First-principles data

Formula  Symmetry  Case  Functional  Remark  Result  expt.
CsOsF6  R-3m  -  r²SCAN+D3(BJ)  -  largest spin moment on one atom 1.673 μB  -
cubic Co3Ni  Pm-3m  at 3 GPa  r2SCAN  without LO-TO splitting  highest zone-center phonon 268 cm⁻¹  -
cubic BaSrTi2O6  Fm-3m  -  r2SCAN  -  mean electronic relative permittivity 5.841; long-wavelength refractive index (mean over directions) 2.417; birefringence (extraordinary less ordinary index) 0.000  Ba0.5Sr0.5TiO3 (alloy, Pm-3m): electronic permittivity = 5.48 (298 K, square of refractive index, film deposited at 50% OMR, refractive index squared), refractive index = 2.45 (film, at 470 nm, 298 K)
BaSr3Ni4Si4  I4mm  +2.25% biaxial strain in the (100) plane  PBEsol  -  density of states within about 0.4 eV of the Fermi level 0.699 states/eV per atom; mean in-plane stress, positive in tension 1.261 GPa  -
Li3MoO3F3  R3  at 6 GPa  r²SCAN+D3(BJ)-ATM  -  volume 9.3 Å³ per atom  -
monoclinic ordered CdSe0.25Te0.75  Pm  -0.5% biaxial strain in the (001) plane  PET-OMAD-S (machine-learned potential)  without LO-TO splitting  highest zone-center phonon 176 cm⁻¹  -
orthorhombic Cu2In  Cmcm  -  PBEsol  -  lowest optical phonon at the zone centre (negative if imaginary) 84.14 cm⁻¹  -
Rb3Na3As2  R-3m  -  SevenNet-l3i5 (machine-learned potential)  -  shear modulus (Hill average) 4.95 GPa; Young's modulus (Hill average) 13.12 GPa; elastic constant C11 18.92 GPa; elastic constant C12 7.36 GPa; elastic constant C13 8.03 GPa; elastic constant C33 31.26 GPa  -
BeAl2TeSe3  P1  -  r2SCAN  -  mean electronic relative permittivity 5.956; long-wavelength refractive index (mean over directions) 2.441  -
Cd5S2SeTe2  R3m  -  PBEsol  -  formation energy -0.49 eV per atom  -
rhombohedral NaCaCdInBr6  R3  -  HSE03+SOC  -  theoretical band gap 2.95 eV  -
TaNbC  Fmmm  -  HSE06  -  bulk modulus 283 GPa  -
tetragonal HfTaGa  P4/nmm  -  r²SCAN+rVV10  doubtful: it includes the strain energy of another functional's geometry  formation energy -0.41 eV per atom  -
TaNb2N3  Cm  -  BEEF-vdW  -  density of states within about 0.2 eV of the Fermi level 0.081 states/eV per atom  -
TaNiCo2Cu2  Imm2  -  MACE-MPA-0 (machine-learned potential)  -  volume 12.3 Å³ per atom  -
Cs2PdPt2Se4  Fmmm  -  PBEsol  -  bulk modulus 21 GPa  -